First-principles data

InBi₃S₆ (space group R3m)
functional: the study of doping limits (r2SCAN+rVV10, against HSE06's band edges)
CBM energy minus n-type Fermi-level pinning energy: 0.01 eV
p-type Fermi level limit above Ev: 0.82 eV